## Y2CdZrO6 (No. 14)
MACE-MPA-0 (machine-learned potential) results
remark: without LO-TO splitting
ω_max(Γ): 670 cm^-1

## Mo2Co2Ni (No. 139)
PET-OMat-S (machine-learned potential) results
remark: without LO-TO splitting
ω_max(Γ): 265 cm^-1